Crystal & System & Functional & Remark & Calculated Δ(E$_C$ − E$_V$) on doping for the host-like band edges [eV] \\
\hline
In2O3 (Ia-3) with Sc on 3.12% of the In sites (9.5×10²⁰ cm⁻³) & periodic array of neutral dopants, site beside 6 O, at the undoped r2SCAN lattice, site symmetry 2, no spin-orbit coupling & r2SCAN meta-GGA & the same calculation in HSE06 missed its lab check; another form is close in energy, and other methods may prefer it & 0.096 \\